Calculated properties

## aqueous cleavage of the Si-Si bond of SiH-Si at a corner of a ten-atom cage cut from silicon and capped with H, as on a (111) face (a cluster model of silicon) by HF, extra explicit waters: 3, etchant: 1 M, mechanism: associative
ωB97M-V/SMD//B3LYP-D4 results
remark: this method missed its lab check
gas-phase electronic part of the Gibbs energy barrier at 25 °C: 127.8 kJ/mol
continuum solvation part of the Gibbs energy barrier at 25 °C: -48.2 kJ/mol
zero-point part of the Gibbs energy barrier at 25 °C: -2.7 kJ/mol
thermal enthalpy part of the Gibbs energy barrier at 25 °C: 4.2 kJ/mol
entropic (-TΔS) part of the Gibbs energy barrier at 25 °C: 43.4 kJ/mol

## oxidation of the Si–H bond in the SiGe cluster model Si(GeH3)2(SiH3)–H by H2O2 in aqueous solution, multistep oxidation in 1 M etchant with 3 extra explicit solvent waters
ωB97M-V/SMD//B3LYP-D4 results
remark: this method missed its lab check
gas-phase electronic part of the Gibbs energy barrier at 25 °C: 69.5 kJ/mol
continuum solvation part of the Gibbs energy barrier at 25 °C: 31.6 kJ/mol
zero-point part of the Gibbs energy barrier at 25 °C: -6.5 kJ/mol
thermal enthalpy part of the Gibbs energy barrier at 25 °C: 2.6 kJ/mol
entropic (-TΔS) part of the Gibbs energy barrier at 25 °C: 47.1 kJ/mol

## aqueous cleavage of the Si-O bond of SiF-O at a corner of the cage Si4O6, whose other corners bear H (a cluster model of SiO2) by acid hydrolysis with H3O⁺, extra explicit waters: 3, etchant: 1 M, mechanism: associative
ωB97M-V/SMD//B3LYP-D4 results
remark: this method missed its lab check; probably too high, as the hydronium must stay beside the bond
gas-phase electronic part of the Gibbs energy barrier at 25 °C: 10.3 kJ/mol
continuum solvation part of the Gibbs energy barrier at 25 °C: -14.3 kJ/mol
zero-point part of the Gibbs energy barrier at 25 °C: 9.4 kJ/mol
thermal enthalpy part of the Gibbs energy barrier at 25 °C: -3.3 kJ/mol
entropic (-TΔS) part of the Gibbs energy barrier at 25 °C: 61.7 kJ/mol

## aqueous-phase Si–Cl hydrolysis of SiCl3-Cl by H2O, microsolvated by 3 additional waters, in pure water, associative channel
ωB97M-V/SMD//B3LYP-D4 results
remark: this method missed its lab check
gas-phase electronic part of the Gibbs energy barrier at 25 °C: 26.2 kJ/mol
continuum solvation part of the Gibbs energy barrier at 25 °C: -25.8 kJ/mol
zero-point part of the Gibbs energy barrier at 25 °C: 4.4 kJ/mol
thermal enthalpy part of the Gibbs energy barrier at 25 °C: 3.0 kJ/mol
entropic (-TΔS) part of the Gibbs energy barrier at 25 °C: 38.4 kJ/mol

## aqueous-phase hydrolysis of the Si-Sn linkage by water in the SiF3-SnH3 cluster representing SiGeSn, microsolvated by 3 additional waters, in pure water, associative channel
ωB97M-V/SMD//B3LYP-D4 results
remark: this method missed its lab check
gas-phase electronic part of the Gibbs energy barrier at 25 °C: 84.9 kJ/mol
continuum solvation part of the Gibbs energy barrier at 25 °C: -80.2 kJ/mol
zero-point part of the Gibbs energy barrier at 25 °C: 3.6 kJ/mol
thermal enthalpy part of the Gibbs energy barrier at 25 °C: -2.3 kJ/mol
entropic (-TΔS) part of the Gibbs energy barrier at 25 °C: 49.2 kJ/mol

## In–N bond cleavage in InCl2(H2O)-NH2 (a cluster model of InN) by HF in aqueous solution, 3 additional explicit H₂O, etchant at 1 mol L⁻¹, path starting with binding of the new group at the metal center
ωB97M-V/SMD//B3LYP-D4 results
remark: this method missed its lab check; the metal has fewer neighbors than in many solids, so may react far more easily than its film; the metal may hold too few waters; ωB97M-V's barriers on metals are below measured ones
gas-phase electronic part of the Gibbs energy barrier at 25 °C: 43.6 kJ/mol
continuum solvation part of the Gibbs energy barrier at 25 °C: 19.9 kJ/mol
zero-point part of the Gibbs energy barrier at 25 °C: -3.6 kJ/mol
thermal enthalpy part of the Gibbs energy barrier at 25 °C: -1.2 kJ/mol
entropic (-TΔS) part of the Gibbs energy barrier at 25 °C: 2.1 kJ/mol

## acid hydrolysis of the Si–N bond in the silicon nitride cluster model Si(NH2)(OH)2-NH2 by H3O⁺ in aqueous solution, extra explicit waters: 3, etchant: 1 M, mechanism: associative
ωB97M-V/SMD//B3LYP-D4 results
remark: this method missed its lab check; ωB97M-V's Si-N barriers are far below those from measured etch rates
gas-phase electronic part of the Gibbs energy barrier at 25 °C: 17.3 kJ/mol
continuum solvation part of the Gibbs energy barrier at 25 °C: 26.8 kJ/mol
zero-point part of the Gibbs energy barrier at 25 °C: -12.2 kJ/mol
thermal enthalpy part of the Gibbs energy barrier at 25 °C: 2.3 kJ/mol
entropic (-TΔS) part of the Gibbs energy barrier at 25 °C: -5.0 kJ/mol

## aqueous oxidation of the Ge-Si bond of GeH-Si at a corner of a ten-atom cage cut from silicon and capped with H, as on a (111) face, with Si elsewhere (a cluster model of SiGe) by HO2⁻, multistep oxidation in 1 M etchant with 3 extra explicit solvent waters
ωB97M-V/SMD//B3LYP-D4 results
remark: this method missed its lab check; ωB97M-V's barriers for Ge and SiGe are far above those from measured etch rates
gas-phase electronic part of the Gibbs energy barrier at 25 °C: -125.7 kJ/mol
continuum solvation part of the Gibbs energy barrier at 25 °C: 112.6 kJ/mol
zero-point part of the Gibbs energy barrier at 25 °C: 3.8 kJ/mol
thermal enthalpy part of the Gibbs energy barrier at 25 °C: 2.0 kJ/mol
entropic (-TΔS) part of the Gibbs energy barrier at 25 °C: 50.7 kJ/mol

## cleavage of the Si-Si bond in the Si model cluster Si(SiH3)2(OH)-SiH3 by HO2⁻ in aqueous solution with retention of the anion's O-O bond, extra explicit waters: 3, etchant: 1 M, mechanism: associative
ωB97M-V/SMD//B3LYP-D4 results
remark: this method missed its lab check
gas-phase electronic part of the Gibbs energy barrier at 25 °C: 32.8 kJ/mol
continuum solvation part of the Gibbs energy barrier at 25 °C: 10.3 kJ/mol
zero-point part of the Gibbs energy barrier at 25 °C: -3.3 kJ/mol
thermal enthalpy part of the Gibbs energy barrier at 25 °C: -3.0 kJ/mol
entropic (-TΔS) part of the Gibbs energy barrier at 25 °C: 8.6 kJ/mol

## the aqueous oxidation of the Ge-Si bond of GeH2(SiH3)-SiH3 (a cluster model of SiGe) by H2O2 with NH3, 3 further explicit waters, etchant at 1 mol/L, its parts already together, multistep oxidation
ωB97M-V/SMD//B3LYP-D4 results
remark: this method missed its lab check; the vibrations don't confirm a saddle; ωB97M-V's barriers for Ge and SiGe are far above those from measured etch rates
gas-phase electronic part of the Gibbs energy barrier at 25 °C: 45.7 kJ/mol
continuum solvation part of the Gibbs energy barrier at 25 °C: -25.1 kJ/mol
zero-point part of the Gibbs energy barrier at 25 °C: 6.2 kJ/mol
thermal enthalpy part of the Gibbs energy barrier at 25 °C: 1.7 kJ/mol
entropic (-TΔS) part of the Gibbs energy barrier at 25 °C: 49.5 kJ/mol

## the aqueous cleavage of the Hf-O bond of Hf(OH)3-OHf(OH)3 (a cluster model of HfO2) by HF2⁻, 3 further explicit waters, etchant at 1 mol/L, a path on which the metal first binds the new group
ωB97M-V/SMD//B3LYP-D4 results
remark: this method missed its lab check; the metal has fewer neighbors than in many solids, so may react far more easily than its film; the metal may hold too few waters; ωB97M-V's barriers on metals are below measured ones; forms with a further bridge, which can be much lower, were left out
gas-phase electronic part of the Gibbs energy barrier at 25 °C: 28.0 kJ/mol
continuum solvation part of the Gibbs energy barrier at 25 °C: 29.3 kJ/mol
zero-point part of the Gibbs energy barrier at 25 °C: -5.2 kJ/mol
thermal enthalpy part of the Gibbs energy barrier at 25 °C: 2.1 kJ/mol
entropic (-TΔS) part of the Gibbs energy barrier at 25 °C: -6.0 kJ/mol

## aqueous-phase hydrolysis of the Si-Ge linkage by water in the SiHF2-GeH3 cluster representing SiGe, microsolvated by 3 additional waters, in pure water, associative channel
ωB97M-V/SMD//B3LYP-D4 results
remark: this method missed its lab check; ωB97M-V's barriers for Ge and SiGe are far above those from measured etch rates
gas-phase electronic part of the Gibbs energy barrier at 25 °C: 131.9 kJ/mol
continuum solvation part of the Gibbs energy barrier at 25 °C: -105.2 kJ/mol
zero-point part of the Gibbs energy barrier at 25 °C: -1.5 kJ/mol
thermal enthalpy part of the Gibbs energy barrier at 25 °C: 1.9 kJ/mol
entropic (-TΔS) part of the Gibbs energy barrier at 25 °C: 36.0 kJ/mol

## the aqueous cleavage of the Si-O bond of Si(NHSiH3)2(OH)-OSiH3 (a cluster model of silicon oxynitride) by acid hydrolysis with H3O⁺, 3 further explicit waters, etchant at 1 mol/L, associative path
ωB97M-V/SMD//B3LYP-D4 results
remark: this method missed its lab check
gas-phase electronic part of the Gibbs energy barrier at 25 °C: -44.8 kJ/mol
continuum solvation part of the Gibbs energy barrier at 25 °C: 23.3 kJ/mol
zero-point part of the Gibbs energy barrier at 25 °C: 15.8 kJ/mol
thermal enthalpy part of the Gibbs energy barrier at 25 °C: -9.5 kJ/mol
entropic (-TΔS) part of the Gibbs energy barrier at 25 °C: 75.6 kJ/mol

## F⁻-induced Si–Ge bond scission in the SiGe model cluster SiH3-GeH3 in water, extra explicit waters: 3, etchant: 1 M, mechanism: associative
ωB97M-V/SMD//B3LYP-D4 results
remark: this method missed its lab check; ωB97M-V's barriers for Ge and SiGe are far above those from measured etch rates
gas-phase electronic part of the Gibbs energy barrier at 25 °C: -46.0 kJ/mol
continuum solvation part of the Gibbs energy barrier at 25 °C: 67.7 kJ/mol
zero-point part of the Gibbs energy barrier at 25 °C: -1.8 kJ/mol
thermal enthalpy part of the Gibbs energy barrier at 25 °C: -2.3 kJ/mol
entropic (-TΔS) part of the Gibbs energy barrier at 25 °C: 54.0 kJ/mol

## the aqueous cleavage of the Si-N bond of Si(NHSiH3)2(OH)-NHSiH3 (a cluster model of silicon nitride) by NH2O⁻, 3 further explicit waters, etchant at 1 mol/L, associative path
ωB97M-V/SMD//B3LYP-D4 results
remark: this method missed its lab check; ωB97M-V's Si-N barriers are far below those from measured etch rates
gas-phase electronic part of the Gibbs energy barrier at 25 °C: 71.5 kJ/mol
continuum solvation part of the Gibbs energy barrier at 25 °C: -37.5 kJ/mol
zero-point part of the Gibbs energy barrier at 25 °C: 2.6 kJ/mol
thermal enthalpy part of the Gibbs energy barrier at 25 °C: -7.2 kJ/mol
entropic (-TΔS) part of the Gibbs energy barrier at 25 °C: 19.5 kJ/mol

## F⁻-induced Si–N bond scission in the SiBN model cluster Si(NH2)3-NHBH2 in water, extra explicit waters: 3, etchant: 1 M, mechanism: associative
ωB97M-V/SMD//B3LYP-D4 results
remark: this method missed its lab check; ωB97M-V's Si-N barriers are far below those from measured etch rates
gas-phase electronic part of the Gibbs energy barrier at 25 °C: -7.3 kJ/mol
continuum solvation part of the Gibbs energy barrier at 25 °C: 51.6 kJ/mol
zero-point part of the Gibbs energy barrier at 25 °C: 7.3 kJ/mol
thermal enthalpy part of the Gibbs energy barrier at 25 °C: -7.6 kJ/mol
entropic (-TΔS) part of the Gibbs energy barrier at 25 °C: 70.9 kJ/mol

## reaction in which OH⁻, accompanied by N(CH3)4⁺, splits the Si–N bond of the silicon nitride model fragment Si(NH2)2(OH)-NHSiH3 in an aqueous medium, with 3 extra water molecules treated explicitly, 1 mol L⁻¹ preassembled etchant, via an associative pathway
ωB97M-V/SMD//B3LYP-D4 results
remark: this method missed its lab check; ωB97M-V's Si-N barriers are far below those from measured etch rates
gas-phase electronic part of the Gibbs energy barrier at 25 °C: 63.8 kJ/mol
continuum solvation part of the Gibbs energy barrier at 25 °C: -11.0 kJ/mol
zero-point part of the Gibbs energy barrier at 25 °C: -1.9 kJ/mol
thermal enthalpy part of the Gibbs energy barrier at 25 °C: -6.0 kJ/mol
entropic (-TΔS) part of the Gibbs energy barrier at 25 °C: 13.7 kJ/mol

## Sc–O bond cleavage in Sc(OH)2(H2O)-OSc(OH)2(H2O) (a cluster model of Sc2O3) by HF2⁻ in aqueous solution, 3 additional explicit H₂O, etchant at 1 mol L⁻¹, path starting with binding of the new group at the metal center
ωB97M-V/SMD//B3LYP-D4 results
remark: this method missed its lab check; the metal has fewer neighbors than in many solids, so may react far more easily than its film; the metal may hold too few waters; ωB97M-V's barriers on metals are below measured ones; forms with a further bridge, which can be much lower, were left out
gas-phase electronic part of the Gibbs energy barrier at 25 °C: 34.6 kJ/mol
continuum solvation part of the Gibbs energy barrier at 25 °C: 14.6 kJ/mol
zero-point part of the Gibbs energy barrier at 25 °C: 1.0 kJ/mol
thermal enthalpy part of the Gibbs energy barrier at 25 °C: -3.9 kJ/mol
entropic (-TΔS) part of the Gibbs energy barrier at 25 °C: 8.0 kJ/mol

## the aqueous cleavage of the Ge-O bond of Ge(OH)3-OGe(OH)3 (a cluster model of GeO2) by two HF, 3 further explicit waters, etchant at 1 mol/L, its parts already together, associative path
ωB97M-V/SMD//B3LYP-D4 results
remark: this method missed its lab check
gas-phase electronic part of the Gibbs energy barrier at 25 °C: -63.3 kJ/mol
continuum solvation part of the Gibbs energy barrier at 25 °C: 23.7 kJ/mol
zero-point part of the Gibbs energy barrier at 25 °C: 10.2 kJ/mol
thermal enthalpy part of the Gibbs energy barrier at 25 °C: -6.0 kJ/mol
entropic (-TΔS) part of the Gibbs energy barrier at 25 °C: 70.7 kJ/mol

## H3O⁺ attack on Si(SiH3)2(OH)-SiH3 (a molecular model of silicon) in water with hydrolysis of the Si–Si bond, with 3 extra water molecules treated explicitly, 1 mol L⁻¹ etchant, direct pathway involving no adduct
ωB97M-V/SMD//B3LYP-D4 results
remark: this method missed its lab check; probably too high, as the hydronium must stay beside the bond
gas-phase electronic part of the Gibbs energy barrier at 25 °C: 262.2 kJ/mol
continuum solvation part of the Gibbs energy barrier at 25 °C: -169.6 kJ/mol
zero-point part of the Gibbs energy barrier at 25 °C: 6.7 kJ/mol
thermal enthalpy part of the Gibbs energy barrier at 25 °C: -7.0 kJ/mol
entropic (-TΔS) part of the Gibbs energy barrier at 25 °C: 68.3 kJ/mol

## the aqueous cleavage of the Si-N bond of Si(NH2)F2-N(SiH3)2 (a cluster model of silicon nitride) by F⁻, 3 further explicit waters, etchant at 1 mol/L, associative path
ωB97M-V/SMD//B3LYP-D4 results
remark: this method missed its lab check; probably overstates the barrier, as another protonated group would leave first; ωB97M-V's Si-N barriers are far below those from measured etch rates
gas-phase electronic part of the Gibbs energy barrier at 25 °C: 63.9 kJ/mol
continuum solvation part of the Gibbs energy barrier at 25 °C: 12.8 kJ/mol
zero-point part of the Gibbs energy barrier at 25 °C: -10.0 kJ/mol
thermal enthalpy part of the Gibbs energy barrier at 25 °C: -4.1 kJ/mol
entropic (-TΔS) part of the Gibbs energy barrier at 25 °C: 9.1 kJ/mol

## Hf–N bond scission in Hf(OH)3-NH2 (oxidized Hf nitride surface cluster) by aqueous HF in the presence of H3O⁺, 3 additional explicit water molecules, 1 M preassociated etchant, incoming ligand binds to the metal first
ωB97M-V/SMD//B3LYP-D4 results
remark: this method missed its lab check; the metal has fewer neighbors than in many solids, so may react far more easily than its film; the metal may hold too few waters; ωB97M-V's barriers on metals are below measured ones
gas-phase electronic part of the Gibbs energy barrier at 25 °C: 100.4 kJ/mol
continuum solvation part of the Gibbs energy barrier at 25 °C: -37.4 kJ/mol
zero-point part of the Gibbs energy barrier at 25 °C: -5.5 kJ/mol
thermal enthalpy part of the Gibbs energy barrier at 25 °C: -0.5 kJ/mol
entropic (-TΔS) part of the Gibbs energy barrier at 25 °C: 0.1 kJ/mol

## aqueous cleavage of the Si-N bond of Si(OPO(OH)2)(OH)2-NHSiH3 (a cluster model of nitride in phosphoric acid) by acid hydrolysis with H3O⁺, extra explicit waters: 3, etchant: 1 M, mechanism: associative
ωB97M-V/SMD//B3LYP-D4 results
remark: this method missed its lab check; ωB97M-V's Si-N barriers are far below those from measured etch rates
gas-phase electronic part of the Gibbs energy barrier at 25 °C: -58.7 kJ/mol
continuum solvation part of the Gibbs energy barrier at 25 °C: 0.3 kJ/mol
zero-point part of the Gibbs energy barrier at 25 °C: 19.1 kJ/mol
thermal enthalpy part of the Gibbs energy barrier at 25 °C: -6.2 kJ/mol
entropic (-TΔS) part of the Gibbs energy barrier at 25 °C: 68.5 kJ/mol

## the aqueous cleavage of the Si-N bond of Si(NHSiH3)2F-NHSiH3 (a cluster model of silicon nitride) by water (helped by H3PO4), 3 further explicit waters, etchant at 1 mol/L, associative path
ωB97M-V/SMD//B3LYP-D4 results
remark: this method missed its lab check; ωB97M-V's Si-N barriers are far below those from measured etch rates
gas-phase electronic part of the Gibbs energy barrier at 25 °C: 75.9 kJ/mol
continuum solvation part of the Gibbs energy barrier at 25 °C: -5.8 kJ/mol
zero-point part of the Gibbs energy barrier at 25 °C: -11.5 kJ/mol
thermal enthalpy part of the Gibbs energy barrier at 25 °C: -4.0 kJ/mol
entropic (-TΔS) part of the Gibbs energy barrier at 25 °C: 7.5 kJ/mol

## aqueous reaction between HF and AlF2(H2O)3-F that breaks the Al–F bond, 3 additional explicit H₂O, etchant at 1 mol L⁻¹, path starting with binding of the new group at the metal center
ωB97M-V/SMD//B3LYP-D4 results
remark: this method missed its lab check; ωB97M-V's barriers on metals are below measured ones
gas-phase electronic part of the Gibbs energy barrier at 25 °C: 31.2 kJ/mol
continuum solvation part of the Gibbs energy barrier at 25 °C: 4.7 kJ/mol
zero-point part of the Gibbs energy barrier at 25 °C: -6.7 kJ/mol
thermal enthalpy part of the Gibbs energy barrier at 25 °C: 0.3 kJ/mol
entropic (-TΔS) part of the Gibbs energy barrier at 25 °C: -0.8 kJ/mol

## F⁻-induced Si–N bond scission in the SiCN model cluster Si(OH)3-N(CH3)2 in water, extra explicit waters: 3, etchant: 1 M, mechanism: associative
ωB97M-V/SMD//B3LYP-D4 results
remark: this method missed its lab check; ωB97M-V's Si-N barriers are far below those from measured etch rates
gas-phase electronic part of the Gibbs energy barrier at 25 °C: -22.5 kJ/mol
continuum solvation part of the Gibbs energy barrier at 25 °C: -15.8 kJ/mol
zero-point part of the Gibbs energy barrier at 25 °C: 22.3 kJ/mol
thermal enthalpy part of the Gibbs energy barrier at 25 °C: -6.7 kJ/mol
entropic (-TΔS) part of the Gibbs energy barrier at 25 °C: 69.6 kJ/mol

## Si-Si bond oxidation by peracetic acid in water (Si cluster model Si(SiH3)2F-SiH3), multistep oxidation in 1 M etchant with 3 extra explicit solvent waters
ωB97M-V/SMD//B3LYP-D4 results
remark: this method missed its lab check
gas-phase electronic part of the Gibbs energy barrier at 25 °C: 79.5 kJ/mol
continuum solvation part of the Gibbs energy barrier at 25 °C: -54.9 kJ/mol
zero-point part of the Gibbs energy barrier at 25 °C: -0.5 kJ/mol
thermal enthalpy part of the Gibbs energy barrier at 25 °C: -0.7 kJ/mol
entropic (-TΔS) part of the Gibbs energy barrier at 25 °C: 55.7 kJ/mol

## aqueous cleavage of the Si-H bond of Si(OSiH3)3-H (a cluster model of silicon's native oxide) by HO2⁻ (keeping its O-O bond), extra explicit waters: 3, etchant: 1 M, mechanism: associative
ωB97M-V/SMD//B3LYP-D4 results
remark: this method missed its lab check
gas-phase electronic part of the Gibbs energy barrier at 25 °C: 74.4 kJ/mol
continuum solvation part of the Gibbs energy barrier at 25 °C: -10.5 kJ/mol
zero-point part of the Gibbs energy barrier at 25 °C: -13.1 kJ/mol
thermal enthalpy part of the Gibbs energy barrier at 25 °C: -1.3 kJ/mol
entropic (-TΔS) part of the Gibbs energy barrier at 25 °C: 1.7 kJ/mol

## H3O⁺ attack on SiH(SiH3)(OH)-SiH3 (a molecular model of silicon) in water with hydrolysis of the Si–Si bond, extra explicit waters: 3, etchant: 1 M, mechanism: associative
ωB97M-V/SMD//B3LYP-D4 results
remark: this method missed its lab check; probably too high, as the hydronium must stay beside the bond
gas-phase electronic part of the Gibbs energy barrier at 25 °C: 225.8 kJ/mol
continuum solvation part of the Gibbs energy barrier at 25 °C: -140.7 kJ/mol
zero-point part of the Gibbs energy barrier at 25 °C: 9.5 kJ/mol
thermal enthalpy part of the Gibbs energy barrier at 25 °C: -6.6 kJ/mol
entropic (-TΔS) part of the Gibbs energy barrier at 25 °C: 65.2 kJ/mol

## the aqueous cleavage of the In-N bond of [In(OH)3-NH2]⁻ (a cluster model of InN in an alkali) by F⁻, 3 further explicit waters, etchant at 1 mol/L, a path on which the metal first binds the new group
ωB97M-V/SMD//B3LYP-D4 results
remark: this method missed its lab check; continuum solvation is poor at so high a charge; the metal has fewer neighbors than in many solids, so may react far more easily than its film; the metal may hold too few waters; ωB97M-V's barriers on metals are below measured ones
gas-phase electronic part of the Gibbs energy barrier at 25 °C: 11.7 kJ/mol
continuum solvation part of the Gibbs energy barrier at 25 °C: 15.9 kJ/mol
zero-point part of the Gibbs energy barrier at 25 °C: -2.0 kJ/mol
thermal enthalpy part of the Gibbs energy barrier at 25 °C: -1.2 kJ/mol
entropic (-TΔS) part of the Gibbs energy barrier at 25 °C: 2.3 kJ/mol

## aqueous cleavage of the Si-O bond of Si(OH)2-O in the ring Si(OH)2O(Si(OH)2O)2 (a cluster model of strained SiO2) by OH⁻, extra explicit waters: 3, etchant: 1 M, mechanism: associative
ωB97M-V/SMD//B3LYP-D4 results
remark: this method missed its lab check
gas-phase electronic part of the Gibbs energy barrier at 25 °C: 67.4 kJ/mol
continuum solvation part of the Gibbs energy barrier at 25 °C: -7.8 kJ/mol
zero-point part of the Gibbs energy barrier at 25 °C: -8.6 kJ/mol
thermal enthalpy part of the Gibbs energy barrier at 25 °C: -5.5 kJ/mol
entropic (-TΔS) part of the Gibbs energy barrier at 25 °C: 11.7 kJ/mol

## Si-C bond breaking by F⁻ in the water-solvated Si(OSiH3)(OH)2-CH3 cluster model of a low-dielectric-constant organosilicate, extra explicit waters: 3, etchant: 1 M, mechanism: associative
ωB97M-V/SMD//B3LYP-D4 results
remark: this method missed its lab check
gas-phase electronic part of the Gibbs energy barrier at 25 °C: 12.9 kJ/mol
continuum solvation part of the Gibbs energy barrier at 25 °C: 89.3 kJ/mol
zero-point part of the Gibbs energy barrier at 25 °C: 2.4 kJ/mol
thermal enthalpy part of the Gibbs energy barrier at 25 °C: -3.8 kJ/mol
entropic (-TΔS) part of the Gibbs energy barrier at 25 °C: 63.4 kJ/mol